amorphous Al2O3 with a surface F density of 7.2 nm⁻², reaction F* + Hf(MeCp)2Me(OMe) → Me* + Hf(MeCp)2F(OMe) (Hf(MeCp)2Me(OMe) = methoxo(methyl)bis(methylcyclopentadienyl)hafnium), 2.22 nm² supercell, gas pressure 10 Pa
functional: transition-state theory on HSE06-D3(BJ)//r2SCAN+rVV10
remark: r2SCAN+rVV10 missed its lab check on sticking probabilities; a lower path may exist; an unconfirmed saddle; one patch of a glass that a learned potential made; other bonds change too; the slab has a lower form; with estimated vibrations
log10 of the net rate per site in s⁻¹ at 150 °C, ignoring competing reactions: -6.9
log10 of the net rate per site in s⁻¹ at 250 °C, ignoring competing reactions: -3.2
log10 of the net rate per site in s⁻¹ at 350 °C, ignoring competing reactions: -0.8
log10 of the net rate per site in s⁻¹ at 450 °C, ignoring competing reactions: -0.5

Si0.5Ge0.5(100) whose mixed Si-Ge dimers bear OH on Si and H on Ge, on alternating sides of the row, reaction Ge-H* + Ru(EtCp)2 → Ge-Ru(EtCp)* + EtCpH (Ru(EtCp)2 = bis(ethylcyclopentadienyl)ruthenium) at a full inhibitor layer of (dimethylamino)trimethylsilane (bound by SiMe3(NMe2) + H* → SiC3H9* + C2H7N; 3.3 per nm²), simulation cell cross-section 1.22 nm²
functional: HSE06-D3(BJ)//r2SCAN+rVV10
remark: not checked against measurements; a structure isn't fully relaxed; from a constrained structure, not a true saddle; one random arrangement of the alloy
transition-state energy relative to the separated reactants: 6.04 eV
surface reaction barrier starting from the adsorbed state: 6.62 eV
inhibitor-induced shift in transition-state energy (inhibited minus uninhibited surface, each at its best site): 4.92 eV

amorphous HfO2 with 6.7 OH per nm², reaction O-H* + HfCl4 → O-HfCl3* + HCl at a full inhibitor layer of imidazole (bound by imidazole + OH* → C3H3N2* + H2O; 3.3 per nm²), 1.19 nm² cell, gas at 10 Pa
functional: transition-state theory on HSE06-D3(BJ)//r2SCAN+rVV10
remark: not checked against measurements; an unconfirmed saddle; one patch of a glass that a learned potential made; the separated products may be too high; with estimated vibrations
log10 of the net rate per site in s⁻¹ at 150 °C, ignoring competing reactions: -0.8
log10 of the net rate per site in s⁻¹ at 250 °C, ignoring competing reactions: 1.8
log10 of the net rate per site in s⁻¹ at 350 °C, ignoring competing reactions: 3.5

clean (0001) surface of ruthenium, reaction [C7H5O2]* + Ru(EtCp)2 → EtCp* + [C7H5O2]Ru(EtCp)* (Ru(EtCp)2 = bis(ethylcyclopentadienyl)ruthenium) at a full inhibitor layer of benzoic acid (bound by PhCOOH → C7H5O2* + ½ H2; 1.9 per nm²), 1.57 nm² supercell, gas pressure 10 Pa
functional: transition-state theory on optB88-vdW//r2SCAN+rVV10
remark: not checked against measurements; from a constrained structure, not a true saddle; its electronic state is in doubt; with estimated vibrations
log10 of the forward rate constant from the adsorbed state (s⁻¹) at 250 °C: -27.4

clean (110) surface of molybdenum, MoCl5 adsorbed on a full inhibitor layer of benzoic acid (bound by PhCOOH → C7H5O2* + ½ H2; 2.0 per nm²), less one molecule per cell,, simulation cell cross-section 1.54 nm²
functional: transition-state theory on optB88-vdW//r2SCAN+rVV10
remark: not checked against measurements; the adsorbed precursor has a lower state, perhaps behind a barrier; with estimated vibrations
Arrhenius activation energy of molecular desorption at 400 °C: 5.96 eV
log10 of the molecular desorption rate constant in s⁻¹ at 250 °C: -39.4
log10 of the molecular desorption rate constant in s⁻¹ at 400 °C: -26.6
log10 of the molecular desorption rate constant in s⁻¹ at 550 °C: -18.4

hydroxylated w-ZnO(0001) with 5.6 bridging OH nm⁻², reaction [C6H6N]* + MoO2Cl2 → Cl* + [C6H6N]MoO2Cl at a full inhibitor layer of aniline (bound by aniline + OH* → C6H6N* + H2O; 4.9 per nm²), simulation cell cross-section 1.44 nm²
functional: optB88-vdW//r2SCAN+rVV10
remark: not checked against measurements; other bonds change too; the polar slab has an unscreened field
ΔE, separated reactants → separated products: -0.62 eV

AlN(0001) surface (3/4 ML NH2 + 1/4 ML NH3 atop Al) bearing N-MoOF3* formed from N-H* and MoOF4 with release of HF, reaction MoOF3* + H2 → MoHF3(OH)*, simulation cell cross-section 1.00 nm²
functional: r2SCAN+rVV10
remark: not checked against measurements; the polar slab has an unscreened field; the precursor's own reaction is doubtful; the reference surface relaxed to a lower form
transition-state energy relative to the separated reactants: 1.70 eV
reaction energy before product desorption, relative to the separated reactants: 0.78 eV

bare Cu(111) surface relative to amorphous InGaZnO4 with 6.9 OH nm⁻², initial uptake of tetrakis(ethylmethylamido)hafnium with no inhibitor, p_precursor = 10 Pa
functional: transition-state theory on optB88-vdW//r2SCAN+rVV10 (no better than guessing on published processes)
remark: r2SCAN+rVV10 missed its lab check on sticking probabilities; first steps on ideal surfaces, not a film's selectivity; one patch of a glass that a learned potential made; the slab has a lower form; this approach missed its lab check on selectivity; uptake on Cu(111) may be too high; uptake on InGaZnO4 may be too high
log10 of the uptake selectivity for Cu(111) over InGaZnO4 (ratio of rates) at 150 °C: 0.0
log10 of the uptake selectivity for Cu(111) over InGaZnO4 (ratio of rates) at 250 °C: 0.0
log10 of the uptake selectivity for Cu(111) over InGaZnO4 (ratio of rates) at 350 °C: -0.3

bare Cu(111), reaction Ru(tmm)(CO)3 → Ru(tmm)(CO)2* + CO* (Ru(tmm)(CO)3 = tricarbonyl(trimethylenemethane)ruthenium) at a full inhibitor layer of butanoic acid (bound by nPrCOOH → C4H7O2* + ½ H2; 6.1 per nm²), less one molecule per cell,, 1.48 nm² cell
functional: r2SCAN+rVV10
remark: an unconfirmed saddle; the inhibitors move aside, over an unknown barrier
Ru–C distance between the reacting atoms in the transition state: 3.49 Å
Ru–Cu distance between the reacting atoms in the transition state: 2.59 Å
C–Cu distance between the reacting atoms in the transition state: 2.36 Å

bare Mo(110) versus hydroxylated rutile SnO2(110), with 4.7 terminal OH and 4.7 bridging OH per nm², initial uptake of MoF6 with no inhibitor, p_precursor = 10 Pa
functional: transition-state theory on optB88-vdW//r2SCAN+rVV10 (no better than guessing on published processes)
remark: r2SCAN+rVV10 missed its lab check on sticking probabilities; first steps on ideal surfaces, not a film's selectivity; this approach missed its lab check on selectivity; uptake on Mo(110) may be too high
log10 of the uptake selectivity for Mo(110) over SnO2 (ratio of rates) at 250 °C: 2.4
log10 of the uptake selectivity for Mo(110) over SnO2 (ratio of rates) at 400 °C: 2.9
log10 of the uptake selectivity for Mo(110) over SnO2 (ratio of rates) at 550 °C: 3.2

a-Si3N4 slab terminated by NH2 (4.3 nm⁻²) and NH (4.3 nm⁻²), reaction N-[C6H12BO2]* + HfCl4 → N-HfCl3* + [C6H12BO2]Cl at a full inhibitor layer of pinacolborane (bound by HBpin + H* → BC6H12O2* + H2; 1.7 per nm²), less one molecule per cell,, 1.16 nm² supercell, gas pressure 10 Pa
functional: transition-state theory on rev-vdW-DF2//r2SCAN+rVV10
remark: not checked against measurements; its edge-sharing tetrahedra may be unusually reactive; one patch of a glass that a learned potential made; the slab has a lower form; with estimated vibrations
log10 of the forward rate constant from the adsorbed state (s⁻¹) at 250 °C: -9.7

Ge(100)-(2×1):H with one H per dimer atom, reaction PH2(tBu) → PH2* + tBu* (PH2(tBu) = (tert-butyl)phosphine), 1.28 nm² supercell, gas pressure 10 Pa
functional: transition-state theory on r2SCAN+rVV10
remark: this method missed its lab check on sticking probabilities; a higher saddle may lie on the way; a lower path may exist; with estimated vibrations
log10 of the pre-exponential factor for the reaction from the adsorbed state in s⁻¹ at 250 °C: 11.9
log10 of the forward rate constant from the adsorbed state (s⁻¹) at 250 °C: -18.9

amorphous Ta2O5 film surface with an areal OH density of 4.7/nm², reaction Ru(tmm)(CO)3 → Ru(tmm)(CO)2* + CO (Ru(tmm)(CO)3 = tricarbonyl(trimethylenemethane)ruthenium) at a full inhibitor layer of butylphosphonic acid (bound by BuPO3H2 + OH* → PC4H10O3* + H2O; 4.7 per nm²), 1.27 nm² supercell, gas pressure 10 Pa
functional: transition-state theory on optB88-vdW//r2SCAN+rVV10
remark: not checked against measurements; a structure isn't fully relaxed; from a constrained structure, not a true saddle; one patch of a glass that a learned potential made; other bonds change too; the inhibitors move aside, over an unknown barrier; the slab has a lower form; with estimated vibrations
log10 of the forward rate constant from the adsorbed state (s⁻¹) at 250 °C: -81.4

clean (110) surface of tungsten, H2O adsorbed on a full inhibitor layer of CF3COOH (bound by CF3COOH → C2OF3* + O* + ½ H2; 3.4 per nm²), simulation cell cross-section 1.48 nm²
functional: transition-state theory on rev-vdW-DF2//r2SCAN+rVV10
remark: r2SCAN+rVV10 missed its lab check on layers' densities and losses
Arrhenius activation energy of molecular desorption at 250 °C: 0.67 eV
log10 of the molecular desorption rate constant in s⁻¹ at 150 °C: 8.1
log10 of the molecular desorption rate constant in s⁻¹ at 250 °C: 9.7
log10 of the molecular desorption rate constant in s⁻¹ at 350 °C: 10.7
log10 of the molecular desorption rate constant in s⁻¹ at 450 °C: 11.4

amorphous SiO2 film surface with an areal OH density of 4.1/nm², reaction AlHMe2 → AlC2H6* + H* (AlHMe2 = hydridodimethylaluminium) at a full inhibitor layer of (dimethylamino)trimethylsilane (bound by SiMe3(NMe2) + H* → SiC3H9* + C2H7N; 2.8 per nm²), 1.45 nm² supercell, gas pressure 10 Pa
functional: transition-state theory on ωB97M-V//r2SCAN+rVV10
remark: not checked against measurements; one patch of a glass that a learned potential made; the slab has a lower form; with estimated vibrations
log10 of the net rate per site in s⁻¹ at 150 °C, ignoring competing reactions: -1.4
log10 of the net rate per site in s⁻¹ at 250 °C, ignoring competing reactions: -1.6
log10 of the net rate per site in s⁻¹ at 350 °C, ignoring competing reactions: -1.7

clean TiN(100) surface, reaction [C2H5O]* + Mo(cht)(CO)3 → [C2H5O]Mo(cht)(CO)2* + CO (Mo(cht)(CO)3 = tricarbonyl(cycloheptatriene)molybdenum) at a full inhibitor layer of ethanol (bound by EtOH → C2H5O* + ½ H2; 6.7 per nm²), less one molecule per cell,, simulation cell cross-section 1.78 nm²
functional: rev-vdW-DF2//r2SCAN+rVV10
remark: not checked against measurements; a spectator ligand has slipped on or left its metal
reaction energy before product desorption, relative to the separated reactants: 1.62 eV
ΔE, separated reactants → separated products: 2.04 eV

rutile SnO2(110), hydroxylated (terminal OH: 4.7 nm⁻², bridging OH: 4.7 nm⁻²), reaction O-H* + MoF6 → O-MoF5* + HF, simulation cell cross-section 1.29 nm²
functional: r2SCAN+rVV10
remark: other bonds change too; sensitive to the slab's thickness
transition-state Bader charge of the reacting H atom: 0.72 e
transition-state Bader charge of the reacting Mo atom: 3.14 e
transition-state Bader charge of the reacting F atom: -0.78 e

a-WO3 with 4.1 OH/nm² (W native oxide model), reaction [C4H9O3P]H* + MoO2Cl2 → [C4H9O3P]MoO2Cl* + HCl at a full inhibitor layer of butylphosphonic acid (bound by BuPO3H2 + OH* → PC4H10O3* + H2O; 1.4 per nm²), 1.46 nm² supercell, gas pressure 10 Pa
functional: transition-state theory on ωB97M-V//r2SCAN+rVV10
remark: not checked against measurements; one patch of a glass that a learned potential made; with estimated vibrations
log10 of the forward rate constant from the adsorbed state (s⁻¹) at 400 °C: 9.2

(110) face of silicon in which every outermost atom carries one hydrogen atom, reaction Si-H* + Ru(tmm)(CO)3 → Si-Ru(CO)3(tmm·H)* (Ru(tmm)(CO)3 = tricarbonyl(trimethylenemethane)ruthenium), 1.25 nm² supercell, gas pressure 10 Pa
functional: transition-state theory on ωB97M-V//r2SCAN+rVV10
remark: r2SCAN+rVV10 missed its lab check on sticking probabilities; from a constrained structure, not a true saddle; the product can fall back, so it assumes a further step that takes 1 s; with estimated vibrations
log10 of the net rate per site in s⁻¹ at 150 °C, ignoring competing reactions: -19.3
log10 of the net rate per site in s⁻¹ at 250 °C, ignoring competing reactions: -15.6
log10 of the net rate per site in s⁻¹ at 350 °C, ignoring competing reactions: -14.3
log10 of the net rate per site in s⁻¹ at 450 °C, ignoring competing reactions: -14.0

amorphous TiO2 with 4.1 OH/nm² after O-H* + Ru(cymene)(chd) → O-Ru(cymene)(chd·H)*, reaction Ru(cymene)(chd·H)* + H2 → Ru(chd·H)(H2)* + cymene (with the co-reactant's H-H bond parted), 1.46 nm² supercell, gas pressure 10 Pa
functional: transition-state theory on r2SCAN+rVV10
remark: not checked against measurements; a lower path may exist; an approximate top, which may be no true saddle; one patch of a glass that a learned potential made; with estimated vibrations
log10 of the pre-exponential factor for the reaction from the adsorbed state in s⁻¹ at 250 °C: 11.4
log10 of the forward rate constant from the adsorbed state (s⁻¹) at 250 °C: -4.7

bare c-TaN(100) (distorted), MoCl5 adsorbed on a full inhibitor layer of 3-hexyne (bound by hexyne → C6H9* + ½ H2; 3.2 per nm²), simulation cell cross-section 1.54 nm²
functional: transition-state theory on optB88-vdW//r2SCAN+rVV10
remark: not checked against measurements; each molecule is taken to wait as the bound ion; its electronic state is in doubt; the adsorbed precursor is ionized, so this holds only at about one per cell; the ideal slab's distortion is peculiar to this cell; with estimated vibrations
Arrhenius activation energy of molecular desorption at 400 °C: 1.56 eV
log10 of the molecular desorption rate constant in s⁻¹ at 250 °C: 1.8
log10 of the molecular desorption rate constant in s⁻¹ at 400 °C: 5.2
log10 of the molecular desorption rate constant in s⁻¹ at 550 °C: 7.3

(0001) surface of cobalt with all fcc hollow sites occupied by hydrogen atoms, MoF6 adsorbed, 0.84 nm² supercell, gas pressure 10 Pa
functional: transition-state theory on optB88-vdW//r2SCAN+rVV10
remark: not checked against measurements; another reaction may be faster; crowded by its periodic images; the adsorbed molecule is an ion
log10 θ_mol,eq (fractional, non-reactive) at 250 °C: -4.9

hydroxylated m-ZrO2(-111) with 4.5 × 10¹⁴ bridging OH/cm², reaction Mo(cht)(CO)3 → Mo(cht)(CO)2* + CO (Mo(cht)(CO)3 = tricarbonyl(cycloheptatriene)molybdenum), simulation cell cross-section 1.33 nm²
functional: optB88-vdW//r2SCAN+rVV10
remark: r2SCAN+rVV10 missed its lab check on barriers; the saddle may be that of another motion
transition-state energy relative to the separated reactants: 0.78 eV

Cu2O(100) with 5.6 bridging OH per nm² (a model of copper's native oxide), carrying the product of O-H* + MoO2(acac)2 → O-MoO2(acac)* + Hacac, reaction MoO2(acac)* + H2 → MoHO2* + Hacac, 1.43 nm² supercell, gas pressure 10 Pa
functional: transition-state theory on rev-vdW-DF2//r2SCAN+rVV10
remark: not checked against measurements; the precursor's own reaction is doubtful
Arrhenius parameter Ea for the rate constant from the adsorbed state at 250 °C: 1.14 eV
log10 of the forward rate constant from the adsorbed state (s⁻¹) at 250 °C: 0.1
common logarithm of the rate coefficient for the reverse process (per second) at 250 °C: 9.6
Arrhenius activation energy for desorption of the gaseous product at 250 °C: 0.59 eV
decadic logarithm of the rate constant for release of the gaseous product from the surface in s⁻¹ at 250 °C: 12.5
log10 of the reactive sticking probability at 250 °C: -13.1